DFT results

According to r2SCAN+rVV10, CaCuSbTe₃ (space group P2₁/m, No. 11) has a C44 of 15.6 GPa, a C55 of 17.9 GPa, a C66 of 32.3 GPa, a C15 of -1.4 GPa, a C25 of -1.1 GPa and a C35 of -2.4 GPa.

At the DFT (r2SCAN) level, Ba₃Zn₂Ga₄ (space group C2/m, No. 12) shows a C44 of 26.6 GPa, a C55 of 14.4 GPa, a C66 of 20.9 GPa, a C15 of -4.2 GPa, a C25 of -1.7 GPa and a C35 of 4.7 GPa.